DFT results

CdTi3O7 [No. 9] / HSE06 / energy of formation -2.8 eV/atom
GaAs [No. 136] / HSE06 / computed least direct gap 1.49 eV; vs experiment: GaAs (F-43m): band gap = 1.42 eV (300 K, bulk)
LiCu3Hf2O6 [No. 193] / r2SCAN+U / volume 13 Å³/atom
NaCaMgSbSe [No. 156] / r2SCAN / volume 27 Å³/atom
Li5MgAlSi [No. 160] / r2SCAN / net moment 0.0 μB/atom
Au6SnGe3Si6P12 [R3m], (11-20) surface / r2SCAN (remark: perhaps lowered by a distortion) / surface energy 1.0 J/m2
Bi(IO3)(SO4) [No. 14] / r2SCAN+rVV10 / shear modulus 35 GPa / Young's modulus 88 GPa
Ba7Ca2Mn5O20 [No. 38] / r2SCAN+U / volume 15 Å³/atom
LaInO3(01-12) surface [No. 148] / r2SCAN / surface energy 0.9 J/m2
IrSn2 [No. 225] / r2SCAN / net moment 0.0 μB/atom
Ca2Mg(CO3)3 [No. 165] / r2SCAN / lattice thermal conductivity in its best direction at 300 K by the Boltzmann equation in r2SCAN 3.29 W/(m K)
DyHS [No. 194] / r2SCAN+rVV10 / density 7.29 g/cm³ / energy above competing phases 13 meV/atom
Fe5AlS8 [No. 216] / r2SCAN / energy of formation -0.6 eV/atom
SrLaRu2O6 [Pmn21] / r2SCAN / energy of formation -2.2 eV/atom
Ag2MgSiTe4 [I-42m], temperature: 600, bands: hse06, carriers: holes, doping: 19 / strained cells' stresses (r2SCAN) / longitudinal modulus, as AMSET was given it 63 GPa
Cu3ZnGa3 [No. 166] / r2SCAN / net moment 0.0 μB/atom
TiWN2 [No. 123] / r2SCAN, from the Fermi surface / mean plasma frequency 8.63 eV
Sc2HfB6 [No. 166] / r2SCAN+rVV10 / net moment 0.0 μB/atom
Cs4Cu10Au5 [No. 85] / r2SCAN / net moment 0.0 μB/atom
Ti3SnO7 [No. 2] / r2SCAN with the gap of HSE06, with independent particles / film's extinction coefficient k at 633 nm 0.00 / film's refractive index n at 633 nm 2.50
CsCoGe2O6 [No. 162] / r2SCAN+U / density 4.78 g/cm³ / energy above competing phases -33 meV/atom
Al2BiSb2 [No. 156] / r2SCAN / energy of formation -0.2 eV/atom
RbBaSb(0001) surface [No. 194] / r2SCAN (remark: may be polar) / surface energy 0.4 J/m2
Gd4Al4O11 [No. 6] / r2SCAN / free path beyond which half of the heat is carried at 300 K by the Boltzmann equation in r2SCAN 85.5 nm / share of the heat-carrying phonons' scattering that is by four-phonon collisions at 300 K by the Boltzmann equation in r2SCAN 4.7 %